1. SbInNi₂O₆ (R3), ε_biax = +1% in the (0001) plane: SevenNet-l3i5 (machine-learned potential) V/N 11.6 Å^3/atom
2. WMo₃Te₈ (Pm), at 4 gigapascals: optB88-vdW electronic DOS in a window of about ±0.4 eV centered on the Fermi energy 0.345 states/eV per atom